Computed values

- triclinic C14H17N3O4 (#2): r2SCAN+rVV10 average QTAIM atomic volume of C 8.8 Å³, average QTAIM atomic volume of H 5.8 Å³, average QTAIM atomic volume of O 15.6 Å³, average QTAIM atomic volume of N 14.8 Å³
- monoclinic NdAgP4O12 (#14): hybrid DFT (HSE06) (remark: 4f levels left out) calculated bandgap 5.73 eV
- Rb3ZnH5 (I4/mcm): DFT (r2SCAN) me* (DOS) 1.8 m_e, effective density of states for electrons at room temperature 6.1e+19 per cm³, gap to the next-higher conduction band 0.00 eV, effective hole mass 1.2 m_e, density-of-states mass md* for holes 1.2 m_e, effective density of states in the valence band at room temperature 3.2e+19 per cm³
- hexagonal Ti2RuAl3 (#194): DFT (r2SCAN) hyperbolic window width 0.00 eV, average interband ε₂ between 800 and 2500 nm 41
- monoclinic CaPtF5 (#15): DFT (r2SCAN) calcium electric field gradient (Vzz) -2.20 ×10²¹ V/m², Ca-site field-gradient asymmetry parameter 0.63, magnitude of CQ(Ca) 2.17 MHz, highest ν_NQR(Ca) 0.445 MHz
- CaYPd4Al2 (P-6m2): DFT (r2SCAN) C11 150 GPa, C12 85.1 GPa, C13 53.2 GPa, C33 98.8 GPa, C44 34.2 GPa
- tetragonal LiNi4Al3 (#123): DFT (r2SCAN) interband part of Im ε(ω) at a photon energy of 3 eV 11, interband part of Im ε(ω) at a photon energy of 5 eV 8.1
- cubic MnIrCuGa (#216): DFT (r2SCAN) mean atoms-in-molecules (AIM) charge on Mn 0.78 e, mean atoms-in-molecules (AIM) charge on Ir -1.20 e, mean atoms-in-molecules (AIM) charge on Cu 0.04 e, mean atoms-in-molecules (AIM) charge on Ga 0.39 e
- orthorhombic CaAu4Si2 (#65): DFT (r2SCAN) compression modulus 104 GPa
- CeFeH5 (Immm): DFT (r2SCAN) electron occupation of the 5d subshell per cerium atom 2.0, band center ε_5d − EF of occupied Ce states -4.41 eV, electron occupation of the 4f subshell per cerium atom 1.2, band center ε_4f − EF of occupied Ce states -0.68 eV, electron occupation of the 3d subshell per iron atom 7.0, band center ε_3d − EF of occupied Fe states -1.55 eV
- orthorhombic Cs5SiP3 (#62): r2SCAN+rVV10 bulk-to-shear modulus ratio 2.21, longitudinal sound velocity 2.74 km s⁻¹, sound velocity vT (shear mode) 1.45 km s⁻¹, average speed of sound 1.62 km s⁻¹, ΘD 147 K, κ_min 0.29 W/m·K
- tetragonal CuAg2Au (#139): DFT (r2SCAN) CIELAB lightness L* 90, CIELAB a* 4, CIE b* 18, chroma (C*ab) 18
- Ca5In3 (P-62m): DFT (r2SCAN) average QTAIM atomic volume of Ca 17.4 Å³, average QTAIM atomic volume of In 51.4 Å³
- hexagonal Y3Ni2PdIn3 (#189): DFT (r2SCAN) mean atoms-in-molecules (AIM) charge on Y 1.61 e, mean atoms-in-molecules (AIM) charge on Ni -1.28 e, mean atoms-in-molecules (AIM) charge on Pd -1.16 e, mean atoms-in-molecules (AIM) charge on In -0.38 e
- orthorhombic YScPdGa (#38): DFT (r2SCAN) palladium electric field gradient (Vzz) 15.0 ×10²¹ V/m², Pd-site field-gradient asymmetry parameter 0.15, magnitude of CQ(Pd) 239 MHz, highest ν_NQR(Pd) 71.4 MHz, gallium electric field gradient (Vzz) 8.00 ×10²¹ V/m², Ga-site field-gradient asymmetry parameter 0.03
- tetragonal Mg2AuGa (#123): DFT (r2SCAN) NN Mg–Au separation 2.83 Å, NN Mg–Ga separation 2.89 Å